Simulation summary

DFT (r2SCAN) predicts that TiW (space group Cmmm) (uniaxial strain ∥ [010]: -3%) has a DOS near E_F (about ±0.2 eV) of 1.323 states/eV per atom, a mean Fermi velocity ⟨v_F⟩ of 4.108 10⁵ m/s, an E(ε) − E(0) of 12.56 meV per atom and a stress along the uniaxial loading direction (positive for tension) of -7.928 GPa. SevenNet-0 (machine-learned potential) gives Cu3In2AlO6 (space group C2/m) ((001) biaxial strain, ε = +3%) an E(ε) − E(0) of 15.75 meV per atom and a mean biaxial stress (tension positive) of 6.546 GPa.